DFT results

r2SCAN ΔSCF run on amorphous In-Ga mixed oxide with a molar In-to-Ga ratio of 3:1, nearest metal to an H on metal at an O vacancy holding one H (charge +1) (remark: not checked against measurements; a learned potential made the glass; some sites aren't minima in HSE06; some sites include a lasting rearrangement of the glass) finished: 1σ scatter in ΔE_B(Ga 2p) over 10 sites where the atom is Ga = 0.21 eV